Computed values

compound	symmetry	system	method	remark	E_f [eV]
CrHf₂N₃	Immm	point defect Hᵢ×, 30-atom simulation cell, with respect to the elemental phases	SOGGA11	doubtful: it includes the strain energy of another functional's geometry	2.47